Computed values

## single added water, H₂O or 2OH, in amorphous Ga–Zn–O (Ga:Zn = 1:2 at.), mean over sites beside voids
HSE06 (relaxed in HSE06) results
remark: a learned potential made the glass; not checked against measurements, and a related check on crystals missed
total energy of the two-hydroxyl configuration minus that of the molecular configuration: -0.43 eV

## Cl-covered Ge(001)-2×1, reaction GeCl2(g) + Cl* → GeCl3* (insertion in a surface bond) at a surface Ge atom, 2.56 nm² cell
RPBE//r²SCAN+rVV10 results
remark: not checked against measurements
forward reaction barrier from the adsorbed state: 0.97 eV
saddle-point energy relative to the separated reactants: 1.13 eV
E$_a$,rev: 0.62 eV
E$_a$,overall (largest energy increase from any state to a later one): 1.13 eV

## amorphous InGaO_x (In/Ga = 1/1), O atom (neighbours Ga at 1.92 Å (which has 5 O), In at 2.11 Å (5 O), In at 2.23 Å (6 O), In at 2.40 Å (4 O); 2.73 Å from the defect) at an O vacancy (charge 0; the missing O was bonded to 2 In and 1 Ga; nearest metals Ga at 1.6 Å, In at 2.0 Å, In at 2.3 Å, In at 3.6 Å and In at 3.7 Å)
r²SCAN with half a core hole results
remark: such values missed their lab check; a learned potential made the glass
oxygen K-edge absorption threshold shift ΔE relative to the same atom in the absence of the defect: -0.75 eV
shift of the intensity-weighted mean energy of the O K-edge absorption vs. the same atom with the defect absent: -0.16 eV

## 4H-SiC (space group P63mc), P on Si's site next to vanadium (V, which isn't a vacancy) on Si's site, 4H polytype, charge 0, spin 1, on the quasi-cubic site of Si and the quasi-cubic site of Si, about C1 symmetry, nucleus: V with 4 C at 2.01 to 2.06 Å, part of the defect and with the most spin
PBEsol on HSE06 geometries results
remark: not checked against measurements; the sign means little, as η is near 1
C$_Q$(⁵¹V): 1.35 MHz

## In$_2$O$_3$ in the amorphous state, O atom (bonded to 4 In at 2.09 to 2.30 Å), defect-free, quenched sample 5
HSE06 on r²SCAN geometries results
remark: such values missed their lab check; a learned potential made the glass
nuclear quadrupole coupling constant C_Q of ¹⁷O: 1.56 MHz

## 2H-WSe2 (space group P63/mmc), Ti on W's site, net spin 0 μB at charge 0 and 1 μB at charge -1
r²SCAN results
remark: the spin is unsure
ΔQ (0/-1): 0.39 amu^½ Å
maximum atomic displacement between charge states 0 and -1: 0.01 Å

## rock-salt magnesia, substitutional titanium on the magnesium site, charge +1, 1 unpaired electron, no free-carrier scattering
r²SCAN + T-matrix and Boltzmann transport results
remark: this method missed its lab check on dopants that give free carriers; the defect's scattering is probably a little low; leaves out scattering by the defect's spin or reorientation
n$_{defect}$ for a 10% reduction in κ$_L$ at 300 K: 9.2e+19 per cm³

## zircon (ZrSiO$_4$), vacancy-vacancy pair (Va$_\text{O}$–Va$_\text{Si}$), charge -3, spin 1/2, about Cs symmetry, nucleus: Zr with 7 O at 2.00 to 2.36 Å, 3.71 Å from the atom with the most spin
r²SCAN on HSE06 geometries results
Voronoi spin population of the atom: 0.196 electrons

## clean InP(110) surface, etch step *In + *PH2 + HF(g) → *In-F + PH3(g) (HF turning PH2 into PH3; once the site has reacted with 2 HF), 1.47 nm² cell
r²SCAN+rVV10 results
remark: its k-points omit Γ, so the gap may be too wide
highest occupied orbital energy of the initial slab on the absolute vacuum scale: -5.67 eV
E$_{LUMO}$ (slab, before reaction, vs. vacuum): -3.75 eV
highest occupied energy level of the slab relative to vacuum after the reaction step and removal of any gaseous product: -6.04 eV
position of the slab's lowest empty electronic level after the step and loss of any gaseous product (vacuum level set to zero): -4.15 eV

## the aqueous cleavage of the In-O bond of In(OH)2(H2O)-OSn(OH)3 (a cluster model of an oxide of In, Ga, Zn or Sn, such as IGZO or ITO) by HF2⁻, 3 further explicit waters, etchant at 1 mol/L, a path on which the metal first binds the new group
LC-ωPBE-D3(BJ)/SMD//B3LYP-D4 results
remark: this method missed its lab check; includes the metal's uptake of water; the metal may hold too few waters; forms with a further bridge, which can be much lower, were left out
Gibbs energy change ΔG for forming the prereaction complex from the separated reactants at 25 °C: -87.7 kJ/mol
Gibbs energy of activation for TS1 measured from the separated reactants (In-F formation and H transfer, 25 °C): -68.4 kJ/mol
G$_{rel}$ of the 1st intermediate (intact bond, new metal-bound group other than H2O, T = 25 °C, referenced to separated reactants): -113.6 kJ/mol
free energy of the second transition state with respect to the isolated reactants, In–F bond making and In–O bond breaking, 25 °C: -77.9 kJ/mol
relative Gibbs energy ΔG of INT2 (bond uncleaved, incoming non-water group bound to the metal, 25 °C, separated reactants as zero): -138.1 kJ/mol
G(TS3, In-O breaking) − ΣG(isolated reactants) at 25 °C: -85.3 kJ/mol

## Ni(CO)$_4$* dissociation to Ni(CO)$_3$* and CO* on Si-precovered, Si-terminated NiSi$_2$(111) (15.6 added atoms/nm²), 1.15 nm² cell
RPBE//rev-vdW-DF2 results
remark: this method puts whole depositions too far uphill
energy change of the surface reaction, each species adsorbed on its own: 0.35 eV

## gas-phase formation of Hf(OH)$_3$I and HI from Hf(OH)$_2$I$_2$ and H$_2$O by protonolysis
CCSD(T)//ωB97X-D3(BJ) results
remark: the same calculation in ωB97M-V missed its lab check on activation energies; its basis overbinds saddles with such heavy atoms, so the barrier is probably too low
activation enthalpy at 298 K relative to the separated reactants on the singlet surface: 20.6 kJ/mol

## GaN in the flat-layer P6_3/mmc-type hexagonal structure (planarity imposed), with Li on 12.5% and Zr on 25% of cation sites, stress-free, one quasi-random Ga30Zr12Li6N48 cell
r²SCAN+rVV10 results
effective number of nearest neighbors of Ga: 3.8
mean bond length at Ga sites: 1.983 Å
effective number of nearest neighbors of Li: 4.3
mean bond length at Li sites: 2.141 Å
effective number of nearest neighbors of Zr: 4.5
mean bond length at Zr sites: 2.101 Å

## rutile titania (space group P4$_2$/mnm), magnesium-vacancy pair (Mg$_\text{Ti}$–Va$_\text{O}$), charge -1, spin 1/2, about C1 symmetry, nucleus: Ti with 6 O at 1.91 to 2.03 Å, 3.53 Å from the atom with the most spin, mean of 2 alike
r²SCAN on HSE06 geometries results
Voronoi spin population of the atom: 0.026 electrons

## monoclinic ZrO$_2$($\bar{1}$11) hydroxylated to 4.5 bridged OH groups/nm², surface O atom (bonded to Zr, and to Hf of the adsorbate; accepting an H bond from O; 0.4 Å above the adsorbate-free surface's top heavy atom) beside the adsorbed product of the step O-Hf(NMe2)3* + H2O → O-Hf(NMe2)2(OH)* + HNMe2 (earlier: Hf(NMe2)4 binds at O-H and loses NMe2 as HNMe2), coverage 0.75 per nm²
r²SCAN+rVV10 results
remark: the product may have lower forms
interatomic distance between bonded O and Zr atoms: 2.09 Å
O–Hf bond length to the adsorbate: 1.89 Å
r(H···A) as hydrogen-bond acceptor from O–H: 2.07 Å

## amorphous In-Ga-Zn-O (In:Ga:Zn = 3:1:1), O atom (bonded to 3 In and 1 Zn at 1.92 to 2.28 Å), defect-free, quenched sample 6
HSE06 on r²SCAN geometries results
remark: such values missed their lab check; a learned potential made the glass
nuclear quadrupole coupling constant C_Q of ¹⁷O: -1.03 MHz

## Hf$_{0.75}$Zr$_{0.25}$O$_2$ (polar orthorhombic Pca2₁) doped with Mg on 3.12% of the cation sublattice and charge-balanced by vacancies on 1.56% of O sites, stress-free, one quasi-random Hf23Zr8MgO63 cell
GGA-PBEsol results
remark: not checked against measurements
K$_{VRH}$: 211 GPa
polycrystalline shear modulus in the Hill approximation: 104 GPa

## amorphous InZnO_x (In/Zn = 2/1), O atom (bonded to 4 In; 3.00 Å from the defect) at an O vacancy with one H 3.7 Å away (charge -1; as H on metal; the missing O was bonded to 1 In and 2 Zn; the metals nearest to the vacant site are Zn at 1.7 Å, In at 1.8 Å, Zn at 1.8 Å, Zn at 3.0 Å and In at 3.4 Å)
HSE06 on r²SCAN geometries results
remark: such values missed their lab check; a learned potential made the glass; it may ionize in a larger cell; metals trap two of the electrons, and in HSE06 such forms are almost never as stable as charge +1
nuclear quadrupole coupling constant C_Q of ¹⁷O: -2.32 MHz

## the reaction MoN(PF3)3* → MoN(PF3)2* + PF3* on Mo/N-terminated β-Mo2N(001)
harmonic transition-state theory on rev-vdW-DF2 results
remark: this method missed its lab check on barriers; the program warned about an electronic state
decadic logarithm of the forward rate coefficient in s⁻¹ at 200 °C: 6.6
decadic logarithm of the forward rate coefficient in s⁻¹ at 300 °C: 7.9
decadic logarithm of the forward rate coefficient in s⁻¹ at 400 °C: 8.8

## amorphous GaZnO_x (Ga/Zn = 1/1), Zn atom (bonded to 4 O and 1 H; to 4 O without the defect; 1.71 Å from the defect) at an O vacancy holding one H (charge -1; as H on metal; the missing O was bonded to 2 Ga and 1 Zn; nearest metals Zn at 1.7 Å, Ga at 1.9 Å, Zn at 2.5 Å, Zn at 3.0 Å and Ga at 3.1 Å)
LAK on r²SCAN geometries results
remark: such values missed their lab check; a learned potential made the glass; metals trap two of the electrons; includes a lasting rearrangement of the glass; the sign means little, as η is near 1
⁶⁷Zn C_Q: -21.8 MHz

## wurtzite gallium(III) nitride, gold interstitial, charge 0, spin 1/2, about C1 symmetry
DD-PBE0 on HSE06 geometries results
summed spin population Σρ(Au): 0.01 electrons
summed spin population Σρ(Ga): 0.51 electrons
summed spin population Σρ(N): 0.48 electrons

## TiN(111), with a full layer of NH in the places of the next N, reaction N-H* + WF6 → N-WF5* + HF (first ligand exchange), 0.93 nm² cell
r²SCAN+rVV10 results
Bader atomic charge Q(W) of the reacting atom in the transition-state structure: 3.22 e
Bader atomic charge Q(F) of the reacting atom in the transition-state structure: -0.76 e

## hydroxylated m-HfO$_2$(001) (7.6 bridging OH nm⁻²), reaction O-Zr(C5H5)(NMe2)2* + H2O → O-Zr(C5H5)(NMe2)(OH)* + HNMe2 (co-reactant's ligand exchange; following O-H* + ZrCp(NMe2)3 → O-Zr(C5H5)(NMe2)2* + HNMe2; the grafted Zr is bonded to two O and one OH of the surface), 1.06 nm² cell
r²SCAN+rVV10 results
remark: this method missed its lab check on barriers; a higher saddle may lie on the way; the barrier may be largely the molecule's release from another site
barrier height ΔE‡ referenced to the adsorbed reactant state: 0.82 eV
relative energy of the TS (separated reactants = 0): -0.18 eV
reverse activation barrier E$_a$,r with respect to the adsorbed products: 1.09 eV

## SiCH3* dissociation to CH3* + Si* at the Si-terminated Mo5Si3(110) surface
harmonic transition-state theory on r²SCAN+rVV10//rev-vdW-DF2 results
remark: the same calculation in rev-vdW-DF2 missed its lab check on barriers; a much lower path may exist
decadic logarithm of the forward rate coefficient in s⁻¹ at 200 °C: -4.6
decadic logarithm of the forward rate coefficient in s⁻¹ at 300 °C: -1.7
decadic logarithm of the forward rate coefficient in s⁻¹ at 400 °C: 0.4
lg(k$_{rev}$/s⁻¹) at 300 °C, site-normalised, unit coverages: 4.1